First-principles data

1. InSe (space group C2/m), -1.5% biaxial strain in the (100) plane: optB88-vdW (remark: doubtful: it relaxed to a cell whose proportions differ from the given one's by over 8%) strain-induced change in total energy 2.195 meV per atom, mean in-plane normal stress in the tension-positive convention -0.816 GPa
2. AuCaF₅ (space group P1̄), +1% biaxial strain parallel to (001), zero out-of-plane strain: DFT-r2SCAN strain-induced change in total energy 0.726 meV per atom, mean in-plane normal stress in the tension-positive convention 0.666 GPa
3. K₃HCl₂ (space group P3̄m1), +1.5% strain along [112̄0], no Poisson relaxation: DFT-r2SCAN strain-induced change in total energy 0.537 meV per atom, tension-positive uniaxial stress 0.396 GPa
4. TaCs₃S₂Se₂ (space group Fmm2), +2% biaxial strain parallel to (001), zero out-of-plane strain: DFT-r2SCAN strain-induced change in total energy 3.668 meV per atom, mean in-plane normal stress in the tension-positive convention 0.704 GPa
5. Zn2STe (space group P3m1), +1.5% uniaxial strain along [0001]: DFT-r2SCAN strain-induced change in total energy 1.631 meV per atom, tension-positive uniaxial stress 1.566 GPa
6. chalcostibite CuSbS₂ (space group Pnma), +1% strain along [001], no Poisson relaxation: DFT-PBEsol strain-induced change in total energy 0.597 meV per atom, tension-positive uniaxial stress 0.937 GPa
7. rock salt SrO, +2.4% biaxial strain parallel to (110), zero out-of-plane strain: PET-OMAD-S (machine-learned potential) strain-induced change in total energy 12.40 meV per atom, mean in-plane normal stress in the tension-positive convention 4.684 GPa
8. zinc-blende HgSe (space group F-43m), -1.5% uniaxial strain along [111]: MACE-MPA-0 (machine-learned potential) strain-induced change in total energy 1.142 meV per atom, tension-positive uniaxial stress -0.770 GPa